First-principles data

Q: What does r2SCAN meta-GGA give for fcc Cu symmetric tilt Σ5 (310)/[001] GB with Mo solute (substituting on the most compressed Cu site, one solute atom per 0.81 nm²) (remark: this method missed its lab check)?
A: The solute segregation energy, referenced to a substitutional site in bulk Cu (negative values favour segregation) is 0.37 eV.